Relaxed structures from a DFT study of Si on Ga's site at the Sb core of the 90° Shockley partial in GaSb (F-43m)

They can include metastable forms and reference structures, such as a clean host or a free molecule. Learned potentials proposed many of the starting structures, and made any amorphous part.

The defect in the dipole's cell (Ga287Sb288Si, charge -3), relaxed in r2SCAN:
576
Lattice="21.2393 -21.3152 0.0118 23.7565 21.3152 -0.032 0 0 17.3492" pbc="T T T"
Sb 22.118 -18.209 0.015
Ga 24.59 -17.306 0.012
Sb 24.486 -14.649 0.007
Ga 19.448 -13.788 0.009
Sb 11.874 -11.144 0.01
Sb 19.426 -11.12 0.007
Ga 21.938 -10.222 0.003
Sb 21.98 -7.561 0.006
Ga 16.978 -6.663 -0.002
Ga 24.489 -6.658 0.001
Ga 31.929 -6.677 -0.006
Ga 9.306 -6.631 0.012
Sb 39.205 -4.113 0.005
Sb 9.217 -3.963 0.017
Sb 24.613 -4.001 0.007
Sb 32 -4.041 -0.002
Ga 34.486 -3.186 0.006
Ga 4.158 -3.104 0.015
Ga 19.657 -3.12 0.003
Ga 27.125 -3.094 0.001
Sb 34.954 -0.594 0.006
Sb 20.009 -0.472 0.005
Sb 41.322 -0.463 -0.001
Sb 27.415 -0.443 0.01
Si 38.81 0.298 0.01
Ga 22.529 0.444 0
Ga 29.943 0.442 -0.012
Ga 1.264 0.452 0.043
Sb 38.32 2.92 -0.014
Sb 22.846 3.094 0
Sb 30.391 3.083 0
Sb 15.51 3.234 -0.003
Ga 32.996 3.908 0.009
Ga 40.814 3.945 -0.022
Ga 25.373 3.997 0.005
Ga 17.99 4.05 -0.002
Sb 33.058 6.597 -0.001
Sb 18.063 6.682 -0.006
Sb 25.495 6.659 -0.004
Ga 28.019 7.543 0.002
Ga 35.606 7.46 -0.017
Ga 20.548 7.561 -0.01
Sb 20.574 10.207 -0.012
Sb 28.059 10.208 -0.007
Ga 15.614 11.047 -0.006
Ga 23.062 11.104 -0.014
Ga 30.578 11.093 -0.001
Sb 15.588 13.673 0.007
Sb 23.028 13.759 -0.018
Sb 30.556 13.763 -0.013
Ga 18.056 14.569 -0.011
Ga 25.519 14.653 -0.017
Sb 25.422 17.309 -0.021
Ga 20.386 18.166 -0.016
Sb 3.799 -0.446 0.104
Ga 8.604 0.431 0.076
Ga 14.939 0.674 0.345
Ga 12.653 0.666 1.343
Sb 13.229 -3.872 2
Sb 11.869 3.159 2.022
Sb 30.633 -11.074 2.136
Ga 33.133 -10.243 2.148
Ga 13.172 -6.565 2.09
Ga 15.857 -3.056 2.142
Sb 31.139 -0.467 2.145
Sb 37.517 -0.523 2.115
Ga 7.029 4.065 2.12
Ga 14.28 4.153 2.129
Sb 36.883 6.497 2.137
Ga 9.417 7.613 2.091
Ga 21.768 14.637 2.148
Sb 21.667 17.291 2.145
Ga 24.133 18.191 2.143
Sb 23.798 20.85 2.147
Sb 18.373 -18.207 2.186
Ga 20.862 -17.304 2.183
Sb 20.741 -14.65 2.175
Sb 28.19 -14.61 2.15
Ga 15.636 -13.831 2.177
Ga 23.234 -13.758 2.171
Sb 15.643 -11.136 2.165
Sb 23.199 -11.102 2.169
Ga 10.621 -10.19 2.181
Ga 18.165 -10.227 2.178
Ga 25.69 -10.194 2.168
Sb 18.209 -7.551 2.185
Sb 33.128 -7.618 2.15
Sb 10.636 -7.485 2.173
Sb 25.724 -7.544 2.167
Ga 20.738 -6.668 2.178
Ga 28.222 -6.651 2.155
Ga 35.605 -6.747 2.188
Sb 35.604 -4.125 2.205
Sb 5.464 -3.968 2.193
Sb 20.867 -4.005 2.188
Sb 28.332 -4 2.161
Ga 23.397 -3.1 2.178
Ga 30.834 -3.111 2.164
Ga 38.035 -3.127 2.158
Ga 7.97 -3.023 2.23
Sb 16.404 -0.438 2.242
Sb 23.691 -0.448 2.199
Ga 33.752 0.299 2.202
Ga 18.898 0.434 2.203
Ga 26.231 0.458 2.19
Ga 42.535 0.464 2.169
Sb 34.271 2.955 2.171
Sb 4.595 3.105 2.171
Sb 19.142 3.09 2.168
Sb 26.61 3.104 2.177
Ga 36.906 3.761 2.17
Ga 21.638 3.992 2.172
Ga 29.181 3.972 2.192
Sb 21.759 6.649 2.161
Sb 29.277 6.646 2.172
Sb 14.346 6.763 2.158
Ga 31.827 7.499 2.187
Ga 16.844 7.561 2.162
Ga 24.259 7.555 2.164
Sb 16.855 10.19 2.162
Sb 24.304 10.215 2.158
Sb 31.859 10.195 2.166
Ga 19.334 11.079 2.16
Ga 26.809 11.115 2.159
Sb 19.301 13.72 2.16
Sb 26.79 13.778 2.155
Ga 29.298 14.682 2.159
Ga 5.1 0.462 2.256
Sb 7.689 -0.356 2.417
Sb 12.663 -0.383 3.871
Ga 12.081 -2.981 4.223
Ga 38.897 0.409 4.18
Ga 10.666 4.12 4.221
Sb 10.653 6.749 4.244
Sb 16.97 -14.659 4.343
Sb 24.477 -14.653 4.342
Ga 19.476 -13.766 4.345
Ga 26.955 -13.755 4.333
Sb 11.88 -11.142 4.34
Sb 19.447 -11.105 4.341
Sb 26.912 -11.109 4.332
Ga 14.386 -10.183 4.323
Ga 21.955 -10.215 4.339
Ga 29.394 -10.224 4.313
Sb 21.997 -7.557 4.339
Sb 29.398 -7.593 4.325
Sb 14.408 -7.484 4.299
Ga 31.892 -6.779 4.317
Ga 24.502 -6.65 4.336
Sb 31.913 -4.165 4.325
Sb 39.232 -4.056 4.325
Sb 24.63 -3.997 4.337
Ga 4.122 -3.112 4.347
Ga 27.142 -3.094 4.333
Sb 41.406 -0.471 4.339
Sb 27.455 -0.45 4.344
Ga 1.25 0.455 4.336
Sb 38.338 3.041 4.327
Sb 15.425 3.099 4.273
Sb 22.852 3.097 4.342
Sb 8.2 3.234 4.325
Ga 17.916 3.973 4.328
Ga 25.38 4.004 4.341
Ga 40.824 3.996 4.316
Sb 18.033 6.626 4.325
Sb 25.505 6.67 4.331
Ga 20.522 7.525 4.328
Ga 35.624 7.462 4.311
Ga 13.127 7.617 4.325
Ga 28.03 7.567 4.33
Sb 13.121 10.239 4.324
Sb 20.562 10.176 4.323
Sb 28.083 10.239 4.324
Ga 15.622 11.062 4.329
Ga 23.046 11.091 4.324
Ga 30.609 11.144 4.323
Sb 15.603 13.688 4.332
Sb 23.017 13.748 4.319
Sb 30.621 13.833 4.32
Ga 18.06 14.616 4.322
Ga 25.504 14.644 4.32
Sb 25.397 17.3 4.317
Ga 20.436 18.185 4.323
Sb 22.119 -18.206 4.354
Ga 24.595 -17.304 4.352
Ga 16.954 -6.622 4.352
Ga 9.392 -6.511 4.351
Sb 17.043 -3.948 4.364
Sb 9.418 -3.797 4.357
Ga 34.369 -3.278 4.378
Ga 19.618 -3.098 4.353
Sb 3.765 -0.453 4.351
Sb 19.958 -0.449 4.437
Ga 15.147 0.425 4.391
Ga 22.499 0.447 4.389
Ga 30.005 0.376 4.374
Sb 30.437 3.035 4.355
Ga 33.068 3.834 4.377
Sb 33.088 6.549 4.359
Sb 34.006 -0.681 4.662
Ga 8.796 0.668 4.691
Ga 11.075 0.657 5.697
Sb 31.385 -0.569 6.415
Sb 37.794 -0.487 6.387
Sb 11.813 3.149 6.369
Ga 9.425 7.591 6.435
Sb 18.36 -18.21 6.527
Ga 20.851 -17.31 6.526
Sb 20.74 -14.652 6.519
Sb 28.184 -14.604 6.518
Ga 15.689 -13.765 6.508
Ga 23.234 -13.762 6.515
Sb 15.669 -11.09 6.491
Sb 23.196 -11.105 6.511
Sb 30.634 -11.088 6.478
Ga 10.623 -10.192 6.509
Ga 18.189 -10.209 6.507
Ga 25.686 -10.201 6.5
Ga 33.121 -10.223 6.504
Sb 25.718 -7.551 6.506
Sb 33.117 -7.6 6.506
Sb 10.635 -7.49 6.516
Sb 18.23 -7.545 6.503
Ga 35.612 -6.78 6.516
Ga 20.756 -6.664 6.507
Ga 28.214 -6.664 6.497
Ga 13.168 -6.568 6.49
Sb 35.586 -4.16 6.531
Sb 5.435 -3.999 6.506
Sb 20.885 -4.007 6.504
Sb 28.31 -4.021 6.506
Sb 13.216 -3.873 6.48
Ga 37.987 -3.151 6.476
Ga 7.93 -3.052 6.505
Ga 23.416 -3.103 6.507
Ga 30.795 -3.132 6.473
Sb 23.75 -0.456 6.521
Ga 26.27 0.458 6.512
Ga 42.587 0.461 6.504
Sb 34.508 3.006 6.547
Sb 4.587 3.116 6.514
Sb 19.111 3.081 6.505
Sb 26.619 3.109 6.504
Ga 37.024 3.947 6.503
Ga 14.298 4.014 6.459
Ga 21.621 3.98 6.501
Ga 29.182 3.989 6.492
Ga 7.033 4.075 6.521
Sb 21.75 6.641 6.498
Sb 36.941 6.623 6.488
Sb 14.324 6.665 6.476
Sb 29.277 6.659 6.495
Ga 16.816 7.525 6.487
Ga 24.252 7.547 6.495
Ga 31.82 7.524 6.495
Sb 16.845 10.163 6.489
Sb 24.298 10.207 6.491
Sb 31.857 10.211 6.491
Ga 19.326 11.065 6.487
Ga 26.802 11.102 6.49
Sb 19.304 13.71 6.478
Sb 26.777 13.762 6.487
Ga 21.772 14.635 6.49
Ga 29.282 14.658 6.481
Sb 21.684 17.288 6.49
Ga 24.148 18.203 6.495
Sb 23.873 20.869 6.512
Ga 15.808 -3.015 6.557
Sb 7.342 -0.434 6.61
Ga 18.655 0.441 6.594
Ga 4.861 0.453 6.561
Sb 16.054 -0.353 6.743
Ga 35.304 0.42 6.66
Sb 11.07 -0.414 8.203
Ga 29.412 -10.191 8.647
Sb 14.444 -7.53 8.638
Sb 39.223 -4.093 8.627
Ga 11.713 -3.01 8.551
Ga 30.072 0.408 8.565
Ga 38.889 0.396 8.607
Sb 30.446 3.066 8.64
Ga 10.68 4.097 8.557
Sb 33.084 6.583 8.649
Sb 10.643 6.725 8.604
Ga 13.125 7.577 8.642
Sb 13.119 10.206 8.649
Ga 18.062 14.585 8.639
Sb 22.114 -18.209 8.702
Ga 24.587 -17.306 8.694
Sb 16.961 -14.657 8.685
Sb 24.485 -14.649 8.685
Ga 19.469 -13.763 8.689
Ga 26.95 -13.709 8.676
Sb 11.878 -11.121 8.686
Sb 19.44 -11.098 8.684
Sb 26.921 -11.069 8.672
Ga 14.399 -10.211 8.665
Ga 21.95 -10.21 8.681
Sb 21.988 -7.551 8.683
Sb 29.436 -7.55 8.663
Ga 16.982 -6.656 8.675
Ga 24.497 -6.653 8.678
Ga 31.929 -6.683 8.677
Ga 9.308 -6.632 8.687
Sb 9.217 -3.964 8.692
Sb 17.106 -3.994 8.67
Sb 24.621 -3.996 8.684
Sb 31.972 -4.044 8.664
Ga 34.481 -3.272 8.747
Ga 4.161 -3.103 8.696
Ga 19.659 -3.117 8.679
Ga 27.133 -3.087 8.672
Sb 20.007 -0.469 8.678
Sb 41.397 -0.474 8.662
Sb 27.491 -0.448 8.659
Ga 22.527 0.445 8.671
Ga 1.28 0.455 8.747
Sb 38.329 3.032 8.671
Sb 8.263 3.112 8.659
Sb 22.845 3.096 8.67
Sb 15.507 3.233 8.67
Ga 33.058 3.879 8.665
Ga 25.372 4.001 8.664
Ga 40.82 3.993 8.671
Ga 17.986 4.052 8.67
Sb 18.06 6.684 8.663
Sb 25.494 6.662 8.664
Ga 28.017 7.549 8.661
Ga 35.618 7.491 8.655
Ga 20.545 7.562 8.664
Sb 20.574 10.208 8.66
Sb 28.058 10.214 8.661
Ga 15.619 11.034 8.658
Ga 23.061 11.104 8.661
Ga 30.577 11.1 8.659
Sb 15.602 13.658 8.664
Sb 23.031 13.757 8.659
Sb 30.555 13.769 8.656
Ga 25.52 14.654 8.66
Sb 25.427 17.31 8.661
Ga 20.418 18.179 8.65
Sb 3.809 -0.446 8.794
Ga 8.599 0.431 8.754
Ga 14.936 0.673 9.019
Sb 34.953 -0.679 9.061
Ga 12.651 0.664 10.018
Sb 13.228 -3.872 10.677
Sb 37.572 -0.654 10.652
Sb 11.868 3.157 10.697
Sb 28.188 -14.612 10.827
Sb 15.642 -11.13 10.844
Sb 23.2 -11.101 10.847
Sb 30.626 -11.081 10.815
Ga 33.12 -10.251 10.831
Ga 25.692 -10.191 10.846
Sb 33.113 -7.626 10.84
Sb 25.729 -7.541 10.845
Ga 13.173 -6.564 10.768
Ga 28.227 -6.645 10.834
Sb 28.336 -3.994 10.837
Ga 38.006 -3.26 10.806
Ga 15.857 -3.055 10.818
Ga 30.842 -3.115 10.849
Sb 31.123 -0.466 10.825
Ga 42.519 0.45 10.849
Ga 26.248 0.457 10.823
Sb 4.596 3.103 10.85
Sb 19.14 3.094 10.841
Sb 26.612 3.106 10.827
Ga 36.886 3.803 10.825
Ga 21.638 3.994 10.842
Ga 29.179 3.976 10.812
Ga 7.028 4.063 10.798
Ga 14.279 4.15 10.804
Sb 36.87 6.526 10.822
Sb 21.758 6.652 10.834
Sb 29.278 6.651 10.822
Sb 14.346 6.761 10.833
Ga 31.823 7.516 10.821
Ga 9.413 7.607 10.769
Ga 16.846 7.556 10.834
Ga 24.259 7.556 10.835
Sb 16.857 10.183 10.832
Sb 24.303 10.216 10.833
Sb 31.858 10.207 10.822
Ga 19.332 11.085 10.828
Ga 26.809 11.113 10.831
Sb 19.296 13.728 10.822
Sb 26.79 13.776 10.832
Ga 21.767 14.632 10.825
Ga 29.299 14.679 10.834
Sb 21.668 17.281 10.817
Ga 24.131 18.192 10.822
Sb 23.79 20.85 10.846
Sb 18.361 -18.215 10.868
Ga 20.85 -17.306 10.868
Sb 20.738 -14.651 10.856
Ga 15.633 -13.824 10.852
Ga 23.232 -13.757 10.851
Ga 10.623 -10.188 10.861
Ga 18.164 -10.224 10.855
Sb 10.637 -7.484 10.852
Sb 18.21 -7.549 10.862
Ga 35.613 -6.85 10.863
Ga 20.739 -6.667 10.854
Sb 35.594 -4.25 10.909
Sb 5.464 -3.97 10.872
Sb 20.868 -4.004 10.864
Ga 23.399 -3.099 10.851
Ga 7.971 -3.025 10.908
Sb 16.404 -0.438 10.916
Sb 23.701 -0.448 10.859
Ga 18.896 0.437 10.876
Ga 5.101 0.46 10.946
Sb 34.239 2.995 10.881
Sb 7.689 -0.358 11.099
Ga 33.623 0.378 11.055
Sb 12.666 -0.384 12.547
Ga 12.082 -2.981 12.9
Sb 15.429 3.099 12.948
Ga 10.667 4.116 12.896
Sb 10.653 6.744 12.92
Sb 22.125 -18.208 13.029
Ga 24.599 -17.3 13.028
Sb 16.936 -14.697 13.018
Sb 24.482 -14.648 13.018
Ga 19.449 -13.788 13.021
Ga 26.96 -13.743 13.01
Sb 11.877 -11.148 13.027
Sb 19.434 -11.122 13.017
Sb 26.924 -11.093 13.009
Ga 14.381 -10.189 13.005
Ga 21.944 -10.224 13.015
Ga 29.407 -10.196 12.991
Sb 21.992 -7.564 13.014
Sb 29.427 -7.556 13.003
Sb 14.407 -7.489 12.978
Ga 24.498 -6.652 13.011
Ga 31.92 -6.7 13.007
Ga 16.95 -6.626 13.029
Ga 9.392 -6.512 13.028
Sb 31.981 -4.066 13.016
Sb 39.224 -4.078 13.005
Sb 17.041 -3.951 13.04
Sb 24.629 -3.997 13.012
Sb 9.42 -3.799 13.033
Ga 34.449 -3.185 13.045
Ga 4.119 -3.117 13.027
Ga 19.615 -3.099 13.027
Ga 27.142 -3.09 13.008
Sb 3.754 -0.457 13.038
Sb 41.258 -0.491 12.965
Sb 27.429 -0.439 13.004
Ga 38.653 0.325 12.988
Ga 1.235 0.45 13.03
Ga 29.952 0.457 12.998
Sb 38.257 2.984 12.986
Sb 22.854 3.097 13.009
Sb 30.392 3.096 13.008
Sb 8.203 3.23 13
Ga 32.988 3.943 13.04
Ga 17.918 3.976 13.004
Ga 25.383 4.003 13.001
Ga 40.768 3.951 12.99
Sb 18.034 6.629 13.002
Sb 33.055 6.62 13.013
Sb 25.508 6.668 12.999
Ga 20.522 7.53 13.002
Ga 35.612 7.453 13.005
Ga 13.126 7.61 13.001
Ga 28.033 7.561 12.994
Sb 13.12 10.23 13
Sb 20.558 10.183 12.997
Sb 28.084 10.235 12.995
Ga 15.628 11.029 13.008
Ga 23.045 11.09 13.002
Ga 30.609 11.14 12.993
Sb 15.611 13.644 13.019
Sb 23.011 13.747 12.999
Sb 30.622 13.829 12.993
Ga 18.056 14.599 12.995
Ga 25.501 14.64 12.997
Sb 25.392 17.296 12.996
Ga 20.42 18.183 12.981
Sb 34.931 -0.607 13.089
Sb 19.96 -0.45 13.106
Ga 15.15 0.425 13.066
Ga 22.502 0.447 13.051
Ga 8.802 0.666 13.369
Ga 11.08 0.657 14.372
Sb 11.817 3.149 15.044
Ga 42.476 0.438 15.133
Ga 14.302 4.012 15.134
Ga 9.425 7.59 15.108
Sb 18.352 -18.224 15.18
Ga 20.847 -17.318 15.192
Sb 20.731 -14.661 15.191
Sb 28.186 -14.604 15.192
Ga 15.62 -13.846 15.182
Ga 23.228 -13.764 15.189
Sb 15.637 -11.149 15.167
Sb 23.195 -11.106 15.185
Sb 30.633 -11.089 15.152
Ga 10.62 -10.195 15.191
Ga 18.16 -10.244 15.182
Ga 25.687 -10.195 15.174
Ga 33.118 -10.225 15.174
Sb 18.215 -7.571 15.177
Sb 33.118 -7.603 15.178
Sb 10.634 -7.492 15.193
Sb 25.722 -7.543 15.18
Ga 35.613 -6.799 15.187
Ga 20.742 -6.679 15.18
Ga 13.167 -6.57 15.166
Ga 28.22 -6.646 15.172
Sb 35.606 -4.193 15.192
Sb 5.436 -4.006 15.181
Sb 20.875 -4.018 15.177
Sb 28.326 -3.997 15.182
Sb 13.216 -3.875 15.156
Ga 38.024 -3.193 15.19
Ga 7.93 -3.054 15.179
Ga 23.407 -3.11 15.179
Ga 30.827 -3.115 15.181
Ga 15.808 -3.015 15.232
Sb 23.737 -0.459 15.191
Sb 31.116 -0.474 15.17
Ga 33.675 0.263 15.213
Ga 4.868 0.453 15.234
Ga 26.249 0.465 15.179
Sb 34.212 2.934 15.19
Sb 4.594 3.116 15.186
Sb 19.116 3.082 15.18
Sb 26.6 3.113 15.179
Ga 36.853 3.728 15.164
Ga 21.628 3.979 15.175
Ga 29.153 3.999 15.18
Ga 7.037 4.076 15.194
Sb 36.869 6.476 15.177
Sb 21.753 6.642 15.171
Sb 14.327 6.661 15.151
Sb 29.267 6.667 15.173
Ga 16.818 7.522 15.17
Ga 24.258 7.541 15.17
Ga 31.806 7.539 15.182
Sb 16.846 10.159 15.179
Sb 24.3 10.202 15.167
Sb 31.85 10.22 15.171
Ga 19.325 11.067 15.166
Ga 26.805 11.094 15.165
Sb 19.294 13.712 15.162
Sb 26.778 13.756 15.161
Ga 21.76 14.64 15.168
Ga 29.283 14.65 15.157
Sb 21.66 17.299 15.163
Ga 24.13 18.202 15.167
Sb 23.797 20.863 15.181
Sb 37.526 -0.589 15.259
Sb 7.345 -0.436 15.284
Ga 18.66 0.441 15.267
Sb 16.058 -0.353 15.418
Sb 11.075 -0.414 16.876
Ga 11.714 -3.01 17.224
Ga 10.681 4.098 17.231
Ga 26.951 -13.708 17.348
Sb 26.922 -11.068 17.345
Ga 14.391 -10.226 17.337
Ga 29.413 -10.187 17.32
Sb 14.441 -7.541 17.31
Sb 29.437 -7.546 17.335
Sb 17.104 -3.999 17.344
Sb 8.265 3.112 17.332
Sb 10.644 6.725 17.276
Ga 13.127 7.576 17.313
Sb 13.121 10.203 17.317
Sb 16.934 -14.7 17.354
